First-principles data

Crystal; Space group; Functional; Mean Bader basin volume (Y) [Å³]; Mean Bader basin volume (Ni) [Å³]
Y7Ni3; P63mc; DFT (r2SCAN); 22.6; 31.9